DFT results

Crystal & Symmetry & Case & Method & Remark & Result \\
\hline
SiH3SiH2SiH2 adsorbed on Si-terminated NiSi2(111) precovered with 1.7 PF3 per nm² & - & 1.15 nm² cell & rev-vdW-DF2 & an adsorbed state may be short-lived & shortest Si_ads–Si_surf distance 2.35 angstrom; longest intra-adsorbate Si-H bond length 1.50 angstrom; Si-Si bond length of the adsorbed species 2.35 angstrom \\
intermediate along the aqueous pathway breaking the Si-C bond of Si(OH)$_{3}$-CH$_{3}$ (cluster model for an organosilicate low-k dielectric) by HF$_{2}$⁻ & - & 2 further explicit waters, etchant at 1 mol/L, associative path; at this point: adduct & B3LYP-D4/C-PCM & - & Si–C_LG distance (LG: leaving group) 1.873 angstrom; length of the new Si-F bond 1.760 angstrom; angle of the new bond relative to the bond to the leaving group 94 ° \\
a-In-Zn-O (cation ratio In:Zn = 1:3) & - & Zn atom (bonded to 4 O and 1 H; to 4 O without the defect; 1.88 Å from the defect) at an O vacancy with one H 3.9 Å away (charge -1; as H on metal; the missing O was bonded to 1 In and 3 Zn; the metals nearest to the vacant site are Zn at 1.5 Å, Zn at 1.7 Å, Zn at 1.8 Å, Zn at 2.6 Å and Zn at 2.9 Å) & HSE06 on r²SCAN geometries & such values missed their lab check; a learned potential made the glass; metals trap two of the electrons, and in HSE06 such forms are almost never as stable as charge +1 & ⁶⁷Zn NMR quadrupolar coupling parameter C_Q -18.4 MHz \\
pristine MgO (100) facet & - & surface Mg atom (bonded to 5 O, and to F of the adsorbate; level with the adsorbate-free surface's top heavy atom; one of 2 alike) beside intact adsorbed BF3, surface coverage 0.71 nm⁻² & PBEsol ΔSCF on r²SCAN+rVV10 geometries & its lab check passed, but had no case like this & Mg 2p3/2 core-level shift with respect to the substrate line 0.81 eV \\
α-cristobalite SiO2(101) with 4.9 single silanols per nm² & - & band of the Si-O stretch of O bonded to Hf and Si (mixed with the Hf-O stretch of O bonded to Hf and Si; one mode per cell) at the reacting site after the step O-HfI3* + H → O-HfI2* + HI (earlier: HfI4 binds at O-H and loses I as HI), 1.6 nm² cell & rev-vdW-DF2 & not checked against measurements; the product may have lower forms & out-of-plane IR intensity per cell 310 km/mol \\
monoclinic HfO2 & P21/c & Al on Hf's site next to Y on Hf's site, charge -1, spin 1/2, about C1 symmetry, nucleus: Hf with 7 O at 2.03 to 2.28 Å, 3.71 Å from the atom with the most spin & DD-PBE0 on HSE06 geometries & this charge is never the stable one & Voronoi spin population of the atom 0.000 electrons \\
a-In-Ga-O (cation ratio In:Ga = 1:5) & - & Ga atom (bonded to 4 O at 1.86 to 1.88 Å), quenched, defect-free, sample ID 8 & LAK on r²SCAN geometries & such values missed their lab check; a learned potential made the glass & ⁷¹Ga NMR quadrupolar coupling parameter C_Q 17.2 MHz \\
amorphous CaMgSi2O6 & - & reaction Mg-O + NH3 → Mg-NH2 + H-O of one molecule with one Mg-O bond, at one 1.96 Å bond picked as typical, with the attacked Mg bonded to 4 O, and the leaving O to 1 Si, 1 Mg and 1 Ca at angles of 104° and 127° to the bond & r²SCAN+rVV10 & this method missed its lab check on reaction energies; a learned potential made the glass; other bonds change too; the search is unsure in glasses with a metal; the attacked bond doesn't fully break & reaction Gibbs energy at 25 °C and 1 bar partial pressure of each gas 1.94 eV; reaction Gibbs energy at 400 °C and 1 bar partial pressure of each gas 2.57 eV; reaction Gibbs energy at 900 °C and 1 bar partial pressure of each gas 3.35 eV \\
HfZrO$_{4}$ & Pc & Sc$_{\mathrm{Hf}}$–H$_{\mathrm{i}}$ pair, ferroelectric orthorhombic phase with alternating (001) planes of Hf and Zr, q = -2 & r2SCAN & such values missed their lab check, which had only other elements & Zr 3d XPS binding energy shift from the pristine host (initial-state approximation, one atom 2.6 Å away from the defect center) -0.56 eV; Zr 3d XPS binding energy shift from the pristine host (initial-state approximation, one atom 5.2 Å away from the defect center) -0.45 eV \\
interstitial O near the Al$_{2}$O$_{3}$/GaAs(001) interface, the GaAs being Ga-terminated & - & 0.5 Å into the GaAs from interface 2, the lower cation-terminated (001) face of GaAs against Al2O3, bonded to 1 As + 1 Ga at charge 0, bonded to 1 Al + 2 Ga at charge -2 & TASK & one site in one model; one charge is only metastable; its depth differs with its charge; the same calculation in HSE06 missed its lab check & defect transition level (0/-1) above E$_{V}$ of GaAs 1.87 eV \\
pristine InP (110) facet & - & N atom (in C6H18N3Ti; bonded to 2 C and Ti, and to In of the surface) of the adsorbed product of the step Ti(NMe2)4 → Ti(NMe2)3* + NMe2*, surface coverage 0.68 nm⁻² & r²SCAN on r²SCAN+rVV10 geometries & the product may have lower forms & ground-state Bader charge of N -1.25 e; Bader charge on N in the core-hole state, including the charge of the hole -1.20 e; ΔN$_{Bader}$ of the adsorbate (core-hole state minus ground state, overestimates charge transfer) 0.30 \\
rutile GeO2 & P42/mnm & Cr on Ge's site, charge +1, spin 1/2, about D2h symmetry & PBEsol on HSE06 geometries & - & spin population summed over all Cr atoms 1.09 electrons; spin population summed over all Ge atoms 0.04 electrons; spin population summed over all O atoms -0.14 electrons \\